Calculated properties

an As dangling bond (backed by two Ga) near the interface of Al2O3 on As-terminated GaAs(001), 0.7 Å into the GaAs from interface 1, the upper As-terminated (001) face of GaAs against Al2O3, total charge 0, reaction: among the atoms of As-H + HF, a step that breaks As-H and F-H and forms As-As and H-H by r²SCAN+rVV10 (remark: one path at one site in one model; not checked against measurements) → relative energy of the final state (zero = neutral passivated site alone + HF gas) -1.83 eV